Computed values

The point defect Ca_Sn in rutile SnO2 (charge 0, spin 1, about C2v symmetry, nucleus: Sn with 6 O at 1.99 to 2.08 Å, 4.78 Å from the atom with the most spin, mean of 2 alike) was studied in DD-PBE0 on HSE06 geometries (remark: the isotropic part lacks core polarization), where its isotropic ¹¹⁹Sn hyperfine coupling constant A_iso equals 6.32 MHz and its axial component b of the tin-119 hyperfine tensor (A∥ = A_iso + 2b) equals 0.10 MHz.